Calculations on orthorhombic ZnCaBaP2 (space group #36) (600 K) with r2SCAN+rVV10 yield a frequency below which phonons contribute 50% of κL of 44 1/cm and a frequency below which phonons contribute 90% of κL of 163 1/cm.